DFT results

Au2 In1 Sb1 (space group R-3m), +2.4% uniaxial strain along [1-100] by HSEsol -> calculated band gap 0.0 eV